DFT results

| formula | symmetry | method | remark | TO phonon frequency at Γ [cm⁻¹] |
|---|---|---|---|---|
| WOCl₄ | I4 | PBEsol | the highest polar mode's | 780 |
| double perovskite Ba₂MgWO₆ | - | r2SCAN | the highest polar mode's | 591 |